## Y3Hf3CoTe2 [No. 189]
DFT-r2SCAN results
unscreened plasma energy of free electrons: 2.21 eV
least unscreened plasma energy over polarisations: 1.46 eV
lowest plasmon: 16.62 eV
sunlight absorbed by an opaque piece: 51 %
daylight through a 10 nm film: 30 %
width of hyperbolic range: 0.00 eV

## La2Au6Sn [P-3m1]
DFT-r2SCAN results
electrons per atom (filled shells, Sn 5s): 1.5
band centre from the Fermi level (filled shells, Sn 5s): -7.73 eV
electrons per atom (filled shells, Sn 5p): 3.0
band centre from the Fermi level (filled shells, Sn 5p): -3.37 eV

## MgSnF4 [No. 2]
DFT-r2SCAN results
elastic constant (C11): 83.0 GPa
elastic constant (C12): 24.6 GPa
elastic constant (C13): 18.1 GPa
elastic constant (C22): 90.3 GPa
elastic constant (C23): 15.7 GPa
elastic constant (C33): 68.1 GPa

## MgHf3Zr2N6 [No. 12]
DFT-r2SCAN results
reflectance (450 nm): 36 %
reflectance (550 nm): 73 %
reflectance (633 nm): 77 %
reflectance (650 nm): 77 %

## Tl2ScPuS4 [No. 10]
r2SCAN+rVV10 results
mean Bader basin volume (Tl): 28.9 Å³
mean Bader basin volume (Sc): 10.5 Å³
mean Bader basin volume (Pu): 20.0 Å³
mean Bader basin volume (S): 27.7 Å³

## Sr2Ag2BiAs [No. 187]
r2SCAN+rVV10 results
remark: metallic, and in good metals electrons carry most of the heat
bulk over shear modulus: 1.70
longitudinal sound speed: 3.54 km/s
transverse sound speed: 2.03 km/s
mean sound speed: 2.26 km/s
Debye temperature: 224 K
minimum lattice thermal conductivity: 0.47 W/(m K)

## Mn3OF5 [No. 1]
r2SCAN+U results
mean electron effective mass: 3.40 m_e

## La6PdAg5 [No. 65]
DFT-r2SCAN results
mean Bader basin volume (La): 24.5 Å³
mean Bader basin volume (Pd): 30.2 Å³
mean Bader basin volume (Ag): 29.9 Å³

## Cr2Si2O7 [C2/m]
r2SCAN+U results
energy above hull: 86 meV/atom
density: 3.92 g/cm³

## NaAgSrI4 [No. 74]
r2SCAN+rVV10 results
formation energy: -1.30 eV/atom

## RbCeTa2O7 [No. 123]
r2SCAN+U shifted to the HSE06 gap results
onset of direct absorption at 1 per μm: 5.16 eV
calculated onset above band gap: 2.35 eV
onset of direct absorption at 10 per μm: 6.09 eV
direct absorption at 589 nm: 0.00 per μm
efficiency of an ideal solar cell 0.5 μm thick by direct absorption: 2.8 %

## KGdAuSe3 [No. 63], 155Gd Mössbauer spectrum
r2SCAN+rVV10 results
isomer shift against a source in SmPd3 (Gd): 0.55 mm/s
quadrupole coupling (Gd): 2.54 mm/s
field gradient Vzz (Gd): 5.77 ×10²¹ V/m²
field gradient's asymmetry (Gd): 0.42

## Ta3H2 [No. 12]
DFT-r2SCAN results
calculated band gap: 0.00 eV

## NaAgCrCl6 [C2]
r2SCAN+U results
nearest neighbours (Cr–Cl): 2.31 Å
nearest neighbours (Ag–Cl): 2.50 Å
nearest neighbours (Na–Cl): 2.77 Å

## Na4Sc3AlTe8 [No. 166]
r2SCAN+rVV10 results
energy above hull: 31 meV/atom
cohesive energy: 3.79 eV/atom
density: 4.71 g/cm³
formation energy with spin-orbit coupling: -1.221 eV/atom
states at Fermi level with spin-orbit coupling: 0.004 per eV per atom

## Sc2Pd3Sn2 [R3m]
DFT-r2SCAN results
plasma frequency: 3.64 eV
rms Fermi velocity: 3.81 ×10⁵ m/s
resistivity times mean free path: 15.2 ×10⁻¹⁶ Ω m²
lowest plasma frequency: 3.43 eV
highest plasma frequency: 3.74 eV
resistivity times mean free path along best axis: 14.5 ×10⁻¹⁶ Ω m²

## Zr6MoZn5 [Cmmm]
DFT-r2SCAN results
volume: 18.5 Å³/atom

## C12H12Br2Cl2CuN2 [No. 2]
DFT-HSE06 results
sizes of the largest moments within atomic spheres (Cu): 0.61 μB

## C14H20Se4 [No. 14]
r2SCAN+rVV10 results
nearest neighbours (C–H): 1.09 Å
nearest neighbours (C–C): 1.22 Å
nearest neighbours (C–Se): 1.81 Å

## Rb2ScGaBr6 [R-3]
r2SCAN+rVV10 results
distance to the next valence band: 1.14 eV

## YbRu3B2 [No. 191]
DFT-r2SCAN results
magnetisation: 0.13 T
spin polarisation at Fermi level: -39 %

## V2Zn [No. 11]
DFT-r2SCAN results
magnetisation: 0.35 T
spin polarisation at Fermi level: -3 %

## dizinc titanate (Zn2TiO4) [No. 74]
DFT-r2SCAN results
electron density of states mass: 1.1 m_e
effective density of conduction states at 300 K: 2.9e+19 per cm³
distance to the next conduction band: 0.69 eV
hole mass: 1.5 m_e
hole density of states mass: 1.7 m_e
effective density of valence states at 300 K: 5.8e+19 per cm³

## Cu7Si2 [No. 164]
DFT-r2SCAN results
unscreened plasma energy of free electrons: 7.71 eV
least unscreened plasma energy over polarisations: 7.23 eV
lowest plasmon: 16.21 eV
plasmonic quality −ε1/ε2 at 633 nm: 0.32
sunlight absorbed by an opaque piece: 30 %
daylight through a 10 nm film: 39 %

## RbAu2In2 [No. 12]
DFT-r2SCAN results
calculated band gap: 0.00 eV

## C12H12Br2CuN2O3 [No. 2]
r2SCAN+rVV10 results
hole mass (at 5° from b): 29 m_e

## SrCaMgF6 [No. 163]
DFT-r2SCAN results
energy above hull: 79 meV/atom
cohesive energy: 5.23 eV/atom
density: 3.24 g/cm³

## SrPtBi [No. 109]
r2SCAN+rVV10 results
nearest neighbours (Pt–Bi): 2.68 Å
nearest neighbours (Sr–Pt): 3.44 Å

## ZrPd6Al5 [No. 65]
DFT-r2SCAN results
formation energy: -0.83 eV/atom

## C5H4CdN10 [No. 2]
r2SCAN+rVV10 results
electrons per atom (filled shells, Cd 4d): 10
band centre from the valence band top (filled shells, Cd 4d): -7.08 eV
electrons per atom (filled shells, C 2p): 2.4
band centre from the valence band top (filled shells, C 2p): -5.74 eV
electrons per atom (filled shells, N 2p): 3.3
band centre from the valence band top (filled shells, N 2p): -4.62 eV

## Ag3Sb4F24 [I-43d]
DFT-r2SCAN results
hydrostatic bulk modulus: 23.0 GPa

## barium trifluoromethanesulfonate (BaC2S2O6F6) [No. 15]
r2SCAN+rVV10 results
bulk over shear modulus: 1.58
longitudinal sound speed: 3.11 km/s
transverse sound speed: 1.82 km/s
mean sound speed: 2.02 km/s
Debye temperature: 252 K
minimum lattice thermal conductivity: 0.66 W/(m K)